DFT results

Calculations on NiNbTe$_5$ (Cmcm, orthorhombic) with r2SCAN+rVV10 yield a ħω_p of 2.95 eV, a Fermi velocity v$_F$ (rms) of 5.95 ×10⁵ m/s, a ρ$_{0λ}$ product of 36.4 ×10⁻¹⁶ Ω m², a ħω_p,min of 1.40 eV, a maximum plasma energy ħω_p of 4.05 eV and a ρλ product along the best axis of 21.3 ×10⁻¹⁶ Ω m². Calculations on Cu$_2$Pt$_7$La$_3$ (R$\bar{3}$m, rhombohedral) with r²SCAN yield a ħω_p of 2.79 eV, a Fermi velocity v$_F$ (rms) of 3.19 ×10⁵ m/s, a ρ$_{0λ}$ product of 21.8 ×10⁻¹⁶ Ω m², a ħω_p,min of 2.67 eV, a maximum plasma energy ħω_p of 3.03 eV and a ρλ product along the best axis of 20.1 ×10⁻¹⁶ Ω m². With r²SCAN, we obtain for MnAgAuAl (F-43m) a ħω_p of 7.05 eV, a Fermi velocity v$_F$ (rms) of 9.12 ×10⁵ m/s, a ρ$_{0λ}$ product of 10.3 ×10⁻¹⁶ Ω m² and a transport spin polarization of 50 %. With r²SCAN, we obtain for CaCu8Zn3 (P3m1) a ħω_p of 4.85 eV, a Fermi velocity v$_F$ (rms) of 6.16 ×10⁵ m/s, a ρ$_{0λ}$ product of 14.0 ×10⁻¹⁶ Ω m², a ħω_p,min of 4.82 eV, a maximum plasma energy ħω_p of 4.87 eV and a ρλ product along the best axis of 13.8 ×10⁻¹⁶ Ω m². With r²SCAN, we obtain for Ga$_5$Ag$_2$Mg$_4$ (P2/m, monoclinic) a ħω_p of 6.74 eV, a Fermi velocity v$_F$ (rms) of 9.81 ×10⁵ m/s, a ρ$_{0λ}$ product of 11.3 ×10⁻¹⁶ Ω m², a ħω_p,min of 5.80 eV, a maximum plasma energy ħω_p of 7.74 eV and a ρλ product along the best axis of 9.24 ×10⁻¹⁶ Ω m². Calculations on SnAg$_2$SrGe (I4mm, tetragonal) with r²SCAN yield a ħω_p of 5.33 eV, a Fermi velocity v$_F$ (rms) of 9.23 ×10⁵ m/s, a ρ$_{0λ}$ product of 16.2 ×10⁻¹⁶ Ω m², a ħω_p,min of 4.83 eV, a maximum plasma energy ħω_p of 6.21 eV and a ρλ product along the best axis of 12.3 ×10⁻¹⁶ Ω m². Calculations on NiMoTiHf (F$\bar{4}$3m, cubic) with r²SCAN yield a ħω_p of 3.30 eV, a Fermi velocity v$_F$ (rms) of 3.71 ×10⁵ m/s and a ρ$_{0λ}$ product of 17.8 ×10⁻¹⁶ Ω m². With r²SCAN, we obtain for PtNi$_2$ (I4$_1$/amd, tetragonal) a ħω_p of 5.59 eV, a Fermi velocity v$_F$ (rms) of 3.47 ×10⁵ m/s, a ρ$_{0λ}$ product of 7.30 ×10⁻¹⁶ Ω m², a ħω_p,min of 5.33 eV, a maximum plasma energy ħω_p of 5.72 eV and a ρλ product along the best axis of 6.87 ×10⁻¹⁶ Ω m². Calculations on AcPdSbH (P3m1) with r²SCAN yield a ħω_p of 3.88 eV, a Fermi velocity v$_F$ (rms) of 7.10 ×10⁵ m/s, a ρ$_{0λ}$ product of 23.8 ×10⁻¹⁶ Ω m², a ħω_p,min of 3.12 eV, a maximum plasma energy ħω_p of 5.06 eV and a ρλ product along the best axis of 14.2 ×10⁻¹⁶ Ω m². Calculations on Ni$_2$Ca$_2$Ge$_2$N (C2/m, monoclinic) with r²SCAN yield a ħω_p of 3.81 eV, a Fermi velocity v$_F$ (rms) of 4.06 ×10⁵ m/s, a ρ$_{0λ}$ product of 14.7 ×10⁻¹⁶ Ω m², a ħω_p,min of 2.25 eV, a maximum plasma energy ħω_p of 4.55 eV and a ρλ product along the best axis of 10.8 ×10⁻¹⁶ Ω m². Calculations on PtNiCoHf (Pmmm, orthorhombic) with r²SCAN yield a ħω_p of 3.21 eV, a Fermi velocity v$_F$ (rms) of 4.32 ×10⁵ m/s, a ρ$_{0λ}$ product of 26.2 ×10⁻¹⁶ Ω m², a ħω_p,min of 2.94 eV, a maximum plasma energy ħω_p of 3.53 eV and a ρλ product along the best axis of 21.8 ×10⁻¹⁶ Ω m². With r²SCAN, we obtain for full-Heusler GaVCo$_2$ a ħω_p of 2.81 eV, a Fermi velocity v$_F$ (rms) of 3.59 ×10⁵ m/s, a ρ$_{0λ}$ product of 22.6 ×10⁻¹⁶ Ω m² and a transport spin polarization of 100 %. Calculations on Zn$_5$CuRh$_6$ (Immm, orthorhombic) with r²SCAN yield a ħω_p of 5.25 eV, a Fermi velocity v$_F$ (rms) of 4.04 ×10⁵ m/s, a ρ$_{0λ}$ product of 8.37 ×10⁻¹⁶ Ω m², a ħω_p,min of 4.90 eV, a maximum plasma energy ħω_p of 5.65 eV and a ρλ product along the best axis of 7.59 ×10⁻¹⁶ Ω m². Calculations on Ca$_3$Sr$_8$Ba$_3$ (C2/m, monoclinic) with r²SCAN yield a ħω_p of 1.24 eV, a Fermi velocity v$_F$ (rms) of 2.06 ×10⁵ m/s, a ρ$_{0λ}$ product of 75.7 ×10⁻¹⁶ Ω m², a ħω_p,min of 1.05 eV, a maximum plasma energy ħω_p of 1.38 eV and a ρλ product along the best axis of 63.1 ×10⁻¹⁶ Ω m². Calculations on Eu2In (Pnma) with r²SCAN yield a ħω_p of 1.33 eV, a Fermi velocity v$_F$ (rms) of 1.26 ×10⁵ m/s, a ρ$_{0λ}$ product of 38.0 ×10⁻¹⁶ Ω m², a ħω_p,min of 1.15 eV, a maximum plasma energy ħω_p of 1.48 eV and a ρλ product along the best axis of 30.9 ×10⁻¹⁶ Ω m². Calculations on FeMnTaHf (F$\bar{4}$3m, cubic) with r²SCAN yield a ħω_p of 3.03 eV, a Fermi velocity v$_F$ (rms) of 4.92 ×10⁵ m/s and a ρ$_{0λ}$ product of 28.3 ×10⁻¹⁶ Ω m².